Formula	Symmetry	Case	Functional	Remark	Result
Sr₂SnO₄	Cmce, no. 64	-	HSE06+BSE	-	binding energy of the lowest direct exciton 0.596 eV; refractive index at 589 nm with excitons 1.973
Au₅In	P2/m, no. 10	-	HSE	-	energy of formation -0.10 eV/atom
Sr₄Cu₄AsPBi₂	P6̄m2, no. 187	-	PET-MAD-S 1.6 (machine-learned potential)	-	shear modulus (Hill average) 32.41 GPa; Young's modulus (Hill average) 80.93 GPa; Poisson's ratio (Hill average) 0.249; longitudinal speed of sound in a polycrystal 3.908 km/s; transverse speed of sound in a polycrystal 2.260 km/s; elastic Debye temperature 256.8 K
MgZn₂	C2/c, no. 15	-	r2SCAN+D4	-	density of states within about 0.2 eV of the Fermi level 0.245 states/eV per atom
C10H6Ga2F4N4	C2/m	-	HSE06+D3(BJ)	-	computed smallest direct gap 5.027 eV
MoCoGe	Pnma, no. 62	-	r²SCAN	-	volume 13.2 Å³/atom
Pb₅HgSe₆	C2/m, no. 12	-1.5% isotropic strain within the (001) plane	PET-OMAD-S (machine-learned potential)	-	volume 27.1 Å³/atom
KH₂PO₃Se	Cm, no. 8	sheared by +3.6% between the [100] and [010] axes	r²SCAN	-	mean distance to the nearest neighbour 1.516 Å; shortest distance from P to its first shell of neighbours 1.527 Å; longest distance from P to its first shell of neighbours 1.585 Å
Na₄ZnBi₂	R3̄m, no. 166	-	r²SCAN	-	volume 33.7 Å³/atom
C6Cl4S4	P21/c	-	r2SCAN+D3(BJ)	-	hole mass (harmonic mean over directions) 2.975 m_e
BaPd₄O₈	R3̄m, no. 166	-	GGA-PBEsol	-	volume 15.7 Å³/atom
Pb₂Si₅C₅Sn₂	R3m, no. 160	-	GGA-PBEsol	-	volume 16.6 Å³/atom
Mn2AlGa	P4/mmm	-	DFT-LDA	-	energy of formation -0.11 eV/atom
Pt2SnSi2	P63/mmc	-	HSE	-	computed band gap 0.00 eV
PtNi₄In	P6̄m2, no. 187	-	MS-B86bl	-	density of states within about 0.2 eV of the Fermi level 1.218 states/eV per atom; spin polarisation near the Fermi level -39.38 %; largest spin moment on one atom 0.453 μB
Ti₃Pb	Pm3̄m, no. 221	-	PET-OMat-S (machine-learned potential)	-	volume 18.7 Å³/atom
Sr₂Ca₂SiGe	Imma, no. 74	-	HSE	-	volume 31.7 Å³/atom
NbNi₂Al₈	Immm, no. 71	+1.5% isotropic strain within the (100) plane	r2SCAN+rVV10	-	energy relative to the unstrained cell 3.939 meV/atom; mean in-plane stress, positive in tension 2.933 GPa
InBi	P4/nmm	-	HSE	-	computed band gap 0.00 eV
LaAu2GeSb	P4/nmm	on the lattice of LaPd2GeSb	r²SCAN	-	mean distance to the nearest neighbour 2.733 Å; mean distance from the Au site to its first shell of neighbours 2.606 Å
Ga₂TeSe	P6̄m2, no. 187	P6̄m2 ordering, 33% unlike pairs	rev-vdW-DF2	-	volume 27.6 Å³/atom
ilmenite NiTiO₃	R3̄, no. 148	at 4 GPa	HLE17	doubtful	mean electron mass 2.85 m_e
CuP₂MoSe₆	C2/m, no. 12	-	PET-OMat-S (machine-learned potential)	doubtful: it includes the strain energy of another functional's geometry	energy of formation -0.12 eV/atom
La₂ScAg	I4/mmm, no. 139	fixed La₂YAg cell	GGA-PBEsol	-	mean distance to the nearest neighbour 3.211 Å; mean distance from the Sc site to its 4 nearest neighbours 3.055 Å